Compound & Method & Remark & Result \\
\hline
Mg3Au in contact with HfO2 & r²SCAN & a learned potential made the glass & work function of the parted electrode 3.46 eV \\
RbCl(100) (Fm-3m)/Li2CN2(101) (I4/mmm) & r2SCAN+rVV10 with HSE06 band edges & - & valence offset (film less substrate) -2.11 eV; conduction offset (film less substrate) -0.733 eV \\
Rb2Se3(110) (Cmc2_1) contacted by RuAl(110) (Pm-3m) & r2SCAN+rVV10 with HSE06 band edges & this method failed a lab check: a barrier's change between two metals on one substrate & electron barrier 0.901 eV; hole barrier 0.643 eV \\
LaOBr(001) (P4/nmm) on top of BaSnO3(100) (Pm-3m) & r2SCAN+rVV10 & - & work of separation 0.453 J/m²; shortest distance across 2.90 Å; interface dipole -1.10 eV \\